{"formula": "YPdGa2", "sg": "Cmcm", "case": "neutral Pd-on-Y antisite, 32-atom cell", "xc": "PBEsol", "mean density of states in a window of roughly ±0.4 eV centred on E_F [states/eV per atom]": 0.447}
{"formula": "tetragonal ordered Ba₁.₅Ca₀.₅Mg", "sg": "P4/mmm", "case": "neutral Mg-site vacancy, 24-atom cell", "xc": "r2SCAN+SOC", "mean density of states in a window of roughly ±0.4 eV centred on E_F [states/eV per atom]": 1.158}